DFT results

compound & space group & system & method & remark & result \\
\hline
CsSrIrH6 & F-43m & - & PET-OMat-S+D3(BJ) (machine-learned potential) & - & K_0 32 GPa \\
PbBi2S4 & R-3m & on the lattice of CaBi2S4 & rVV10 & without LO-TO splitting & top zone-centre optical mode 255 cm⁻¹ \\